First-principles data

N12 gives fluorite-type In2Pt (sheared by +4.5% between the [110] and [001] axes) a lowest ω_opt(Γ) (< 0 if imaginary) of 127.8 cm^-1.
PBEsol predicts that GaPtLaN (P4/nmm) has a ΔH_f of -1.04 eV per atom.